DFT results

Compound  System  Method  Remark  G$_{rel}$ of the product complex (25 °C, reference: infinitely separated reactants) [kJ mol⁻¹]
the aqueous cleavage of the Si-N bond of Si(OH)3-NHSi(NH2)3 (a cluster model of silicon nitride) by OH⁻  3 further explicit waters, etchant at 1 mol/L, associative path  LC-ωPBE-D3(BJ)/SMD//B3LYP-D4  this method missed its lab check  -34.8
reaction of HF with WO$_{2}$(OH)–OWO$_{2}$OH (model compound for WO$_{3}$) that cleaves the W–O linkage in aqueous solution  6 further explicit waters, etchant at 1 mol/L, a path on which the metal first binds the new group  r2SCAN-D4/SMD//B3LYP-D4  this method missed its lab check; includes the metal's uptake of water; the metal may hold too few waters; forms with a further bridge, which can be much lower, were left out  -58.4
the aqueous cleavage of the Si-O bond of Si(C(CH3)3)(OH)2-OSiH3 (a cluster model of a low-k film or a silane's monolayer) by H3PO4  3 further explicit waters, etchant at 1 mol/L, associative path  ωB97M-V/SMD//B3LYP-D4  this method missed its lab check  26.4
Si-Si cleavage reaction between F⁻(aq) and the SiH(SiH$_{3}$)$_{2}$-SiH$_{3}$ cluster model of silicon  2 further explicit waters, etchant at 1 mol/L, associative path  ωB97M-V/SMD//B3LYP-D4  this method missed its lab check  -31.3
the aqueous cleavage of the Si-O bond of SiF3-OPO(OH)2 (a cluster model of phosphosilicate glass) by HF with H3O⁺  3 further explicit waters, etchant at 1 mol/L, its parts already together, associative path  ωB97M-V/C-PCM//B3LYP-D4  this method missed its lab check  -11.0
reaction of HF with Al(OH)$_{2}$(H$_{2}$O)–AsH$_{2}$ (model compound for AlAs) that cleaves the Al–As linkage in aqueous solution  3 further explicit waters, etchant at 1 mol/L, a path on which the metal first binds the new group  LC-ωPBE-D3(BJ)/SMD//B3LYP-D4  this method missed its lab check; includes the metal's uptake of water; the metal may hold too few waters  -108.2